HSE06 on r²SCAN geometries run on amorphous InGaZnO4, In atom (bonded to 4 O; to 5 O without the defect; 2.44 Å from the defect) at an O vacancy holding one H (charge +1; as H on metal; the missing O was bonded to 3 In and 1 Zn; nearest metals Zn at 1.9 Å, In at 2.0 Å, In at 2.4 Å, In at 2.4 Å and Ga at 3.5 Å) (remark: such values missed their lab check, which had only other elements; a learned potential made the glass) finished: quadrupole coupling C_Q of ¹¹⁵In = 352 MHz